Calculated properties

When WMo$_{2}$N$_{3}$ in #186 is calculated with DFT (r2SCAN), the formation energy from the elements is -0.44 eV/atom.
We ran DFT (r2SCAN) on Zn$_{2}$Ti$_{3}$O$_{8}$ in #81 and found that its high-frequency dielectric constant ε$_{∞}$ (r2SCAN) is 3.65.
We ran DFT (r2SCAN) on CsMnIrH$_{6}$ in #182 and found that its calculated E$_{g}$ (direct) is 2.32 eV.
When YBiIrO$_{5}$ in #2 is calculated with r²SCAN+rVV10, the largest atom-resolved magnetic moment is 0.31 Bohr magnetons and the spontaneous magnetization is 0.00 T.
When Zn$_{2}$Nb$_{2}$Te$_{5}$ in #164 is calculated with r²SCAN+rVV10, the mean atomic volume is 24.1 Å³ per atom.
When BeSn$_{2}$N$_{2}$ in #4 is calculated with r²SCAN+rVV10, the density ρ is 6.10 g/cm3 and the cohesive energy of the solid is 4.36 eV/atom.
We ran DFT (r2SCAN) on LiMgCo$_{3}$Sn$_{3}$ in #164 and found that its E(lowest non-FM order) − E(FM) is -9 meV per magnetic atom.
When Lu(BH4)3 in Fm-3c is calculated with DFT (r2SCAN), the mean atomic volume is 9.7 Å³ per atom.